r2SCAN predicts that the Sᵢ defect in W (#229) (remark: not checked against measurements; may not be converged with the cell's size) has a site energy of S relative to its most favourable site, E_f − E_f,min of 3.26 eV.
RPBE gives S on Cu's site in CuAl2 (I4/mcm) (remark: not checked against measurements) a formation energy above that of the most favorable S site, at the Cu-rich extreme where the formation energy of a native defect falls to zero of 1.30 eV, a formation energy above that of the most favorable S site, at the Al-rich extreme where the formation energy of a native defect falls to zero of 0.40 eV and a ΔEf relative to the most stable S site (midpoint chemical potentials) of 0.78 eV.
r2SCAN gives the S(Ir) defect in Ir (#225) (remark: not checked against measurements) a site energy of S relative to its most favourable site, E_f − E_f,min of 0.00 eV.
PBEsol predicts that the Sᵢ defect in ScAl₃ (#221) (remark: not checked against measurements; a host atom left its site as it relaxed; may not be converged with the cell's size) has a formation energy above that of the most favorable S site, at the Al-rich extreme where the formation energy of a native defect falls to zero of 1.87 eV, a formation energy above that of the most favorable S site, at the Sc-rich extreme where the formation energy of a native defect falls to zero of 2.19 eV and a ΔEf relative to the most stable S site (midpoint chemical potentials) of 1.77 eV.